DFT results

clean (100)-oriented TiN surface, reaction butanal → C4H8O* (in which its C bonds to the surface's N), surface cell area 1.16 nm² | r²SCAN+rVV10 | C-N distance at the transition state (a bond that the reaction forms) 2.08 Å | lower bound on the transition state's imaginary frequency 239 cm-1